Computed values

Compound; Symmetry; System; Theory; Lattice constant a [Å]; Lattice constant c [Å]
MgZnO2; P4/mmm, #123; biaxially strained by +3% in the (001) plane; PBE; 3.131; 4.182